First-principles data

When Mo3Si8Ti (Pm) is calculated with r2SCAN meta-GGA, the formation energy is -0.41 eV per atom.

When BaCu2SiTe4 (I222) is calculated with DFT (PBEsol), the formation energy is -0.42 eV per atom.